We ran HISS on rhenium at the cadmium position in CdTe (net spin moment: 0 μB for charge +1, 1 μB for charge 0, metastable defect configuration for charge 0) (remark: a lower electronic state was found; such barriers missed their lab check, and real ones can be far lower) and found that its Marcus electron-capture barrier, q = +1 is 0.04 eV, its classical thermal barrier for hole capture from the 1D configuration-coordinate model, starting charge state 0 is 1.13 eV and its Marcus hole-capture barrier, q = 0 is 1.14 eV.
When aqueous acid attack by H3O⁺ on cluster-modeled AlN (Al(OH)2(H2O)-NH2) with hydrolytic Al-N bond rupture (1 M etchant, +3 explicit H2O, hydrolytic cleavage) is calculated with LC-ωPBE-D3(BJ)/SMD//B3LYP-D4 (remark: this method missed its lab check; the change with temperature is unreliable; the metal has fewer neighbors than in many solids, so may react far more easily than its film; the metal may hold too few waters; ωB97M-V's barriers on metals are below measured ones), the log10 of the pseudo-first-order Eyring rate constant per bond in s⁻¹ at 80 °C and 1 mol/L etchant is 5.6 and the log10 of the pseudo-first-order Eyring rate constant per bond in s⁻¹ at 160 °C and 1 mol/L etchant is 5.1.
We ran r²SCAN on an O atom (bonded to 1 Ga and 3 Zn; 2.86 Å from the defect) at an O vacancy (charge 0; the missing O was bonded to 1 Ga and 2 Zn; nearest metals Zn at 1.6 Å, Zn at 1.6 Å, Ga at 1.6 Å, Zn at 3.3 Å and Zn at 3.4 Å) in amorphous Ga-Zn oxide (Ga:Zn = 1:2) (remark: such values missed their lab check; a learned potential made the glass) and found that its electric quadrupole coupling constant C_Q of the O-17 nucleus is -2.98 MHz and its EFG asymmetry parameter η is 0.23.
When gaseous Mo(CH3C(O)O)F5 is calculated with ωB97X-D3(BJ), the electric dipole magnitude is 2.90 D.
When a CuInP2S6-type monolayer of CuAlP2Se6 (in a form with no polar shift, on the polar form's lattice) is calculated with r²SCAN (remark: not checked against measurements), the total energy minus that of the polar form is 113.18 meV per 10-atom cell.
We ran r2SCAN+rVV10//rev-vdW-DF2 on Rh(MeCp)(chd) adsorbed on Rh(211) precovered with 7.9 O per nm² (1.78 nm² cell, chd: 1,3-cyclohexadiene) (remark: the same calculation in rev-vdW-DF2 missed its lab check on clean surfaces; the layer rearranges into a higher form than its reference, and a lower one may exist; an adsorbate's ring lies on the surface, and has nearly left its metal; the slab's lower magnetic state isn't used; it binds differently on the clean surface) and found that its change in E_ads with respect to the pristine surface (positive = less strongly bound) is 2.03 eV.
When HfO2 in the tetragonal P42/nmc phase with 3.12% anion-site N substitution and compensating vacancies on 1.56% of the O sites (coherent with the polar phase's (001) plane at -2% biaxial strain, in its own energetically preferred orientation, Hf32O61N2 simulation cell) is calculated with r2SCAN+rVV10 (remark: the tetragonal cell is distorted, and is tetragonal only on average), the crystal volume per cation-sublattice site is 32.68 Å³ and the mean in-plane stress (tensile positive) is -5.2 GPa.
When aqueous Si-Si bond cleavage of SiF-Si by OH⁻ plus N(CH3)4⁺, ten-atom silicon cage capped with H, corner site, as on the (111) face (cluster model) (3 extra explicit H2O, [preassociated etchant] = 1 M, associative mechanism) is calculated with PBE0-D3(BJ)/SMD//B3LYP-D4 (remark: this method missed its lab check; the change with temperature is unreliable), the log10 k (Eyring, per bond, k in s⁻¹, 80 °C, 1 M preassociated etchant) is 4.7.
When O on C's site with added H near the interface of nitrided SiO2 on the polar faces of 4H-SiC (0.9 Å into 4H-SiC from interface 1, Si face (0001) of 4H-SiC against nitrided SiO2) is calculated with r²SCAN (remark: one site in one model; this method missed its lab check), the N–H interatomic distance, q = +1 is 1.008 Å, the ν̃_harm(N-H), charge state +1 is 3567 1/cm, the N-H stretch wavenumber with anharmonic correction, charge +1 is 3412 1/cm, the N-D stretch frequency in the harmonic approximation, charge state +1 is 2607 1/cm and the anharmonic stretch wavenumber of the N-D bond, charge +1 is 2523 1/cm.
We ran r²SCAN on BeSe in F-43m (in shear on (111) along [1-10], other stresses relaxed) and found that its smallest beryllium–selenium separation at maximum stress between atoms that were neighbours at zero strain is 2.18 Å and its max. Be-Se interatomic distance at max. stress (zero-strain neighbor list) is 2.42 Å.
We ran LC-ωPBE-D3(BJ)/SMD//B3LYP-D4 on wet-chemical oxidation of the Ge-Ge bond in the germanium model cluster GeH2(OH)-GeH3 by aqueous H2O2 containing F⁻ (3 additional explicit waters, 1 M preassociated etchant, alternative (not the lowest) path, multistep oxidation) (remark: this method missed its lab check; rough, as a constrained structure stands in for a saddle; ωB97M-V's barriers for Ge and SiGe are far above those from measured etch rates) and found that its Gibbs free energy barrier at 25 °C (largest rise from the reactants or any preceding minimum) is 166.0 kJ mol⁻¹.
When a short-circuited metal-insulator-metal stack of Pt(110), tetragonal P42/nmc HfO2(100) and Pt(110) (8 cation planes thick, clamped to the polar phase's lattice, pseudocubic indices, fourfold axis in the plane along the polar phase's long axis, fcc Pt strained to fit the film, abrupt single-domain model, at the narrower of its two interfaces) is calculated with r2SCAN+rVV10 (remark: not checked against measurements; the electrode is strained by up to 6.2%; the film didn't stay uniform, so its phase and any polarization are only the starting ones; an electrode reconstructed; the film reconstructed here), the interfacial separation (outermost film cations to first electrode plane) is 2.60 Å, the intralayer buckling of the electrode's 1st layer is 0.84 Å, the areal charge density σ of the nearer electrode half from Bader analysis is -0.52 e/nm², the avg. Bader charge, outermost film O is -1.15 e and the maximum O–cation rumpling at the film's termination (positive for O outward) is 1.10 Å.
When an As dangling bond (backed by two Ga and one As) with O in place of the As near the interface of Al2O3 on As-terminated GaAs(001) (1.2 Å into the GaAs from interface 2, the lower As-terminated (001) face of GaAs against Al2O3) is calculated with HSE06 (remark: one site in one model), the total spin magnetisation in charge state 0 is 0.00 μB, the shortest bond length of the O atom, to Al, charge state 0 is 1.704 Å and the IAO partial charge on O (charge state 0) is -0.89 e.
When the aqueous cleavage of the Cd-S bond of Cd(OH)(H2O)2-SH (a cluster model of CdS) by HBr (3 further explicit waters, etchant at 1 mol/L, its parts already together, a path on which the metal first binds the new group) is calculated with PBE0-D3(BJ)/SMD//B3LYP-D4 (remark: this method missed its lab check; the metal has fewer neighbors than in many solids, so may react far more easily than its film; the metal may hold too few waters; ωB97M-V's barriers on metals are below measured ones), the Gibbs free energy barrier at 25 °C (largest rise from the reactants or any preceding minimum) is 62.7 kJ mol⁻¹ and the log10 k (Eyring, per bond, k in s⁻¹, 25 °C, 1 M preassociated etchant) is 1.8.
When the V_S + 2F defect close to the a-HfO2/1L-MoS2 interface (interface 1, 1.5 Å deep in the monolayer MoS2) is calculated with HSE06+D3(BJ) (remark: one site in one model; this method missed its lab check), the isotropic O-17 hyperfine coupling constant of the atom with the largest spin density, charge state +1 is -46.8 MHz.
We ran r2SCAN on r2SCAN+rVV10 geometries on an O atom (in HO4Ru; bonded to Ru) of reacted RuO4 (turned into HO4Ru (with H from the slab, on Ge)) on Ge(100)-(2×1) with every dimer capped by one OH and one H, the OH groups aligned on one side of the row (adsorption density 0.78 nm⁻²) (remark: other products may be lower) and found that its ground-state QTAIM charge of O is -0.63 e.